- FeO6Sc2Y (space group P-1): r2SCAN+U ΔHf -3.37 eV per atom
- FeGeNi4Te2 (space group R3m): r2SCAN meta-GGA ΔHf -0.19 eV per atom
- Mg3O2S (space group Immm): r2SCAN+rVV10 ΔHf -2.50 eV per atom
- Ca4O3 (space group P4/nmm): r2SCAN meta-GGA ΔHf -2.72 eV per atom
- MnRu2Se5 (space group Cmc21): r2SCAN+rVV10 ΔHf -0.59 eV per atom
- tetragonal silver gallium disulfide: r2SCANh ΔHf -0.67 eV per atom; vs measured: formation enthalpy = -302.8 kJ/mol (298 K, EMF)
- Cu3LaO6 (space group P42/nmc): r2SCAN meta-GGA ΔHf -1.34 eV per atom
- O28Pb9Ti5 (space group P-1): r2SCAN+U+rVV10 ΔHf -1.84 eV per atom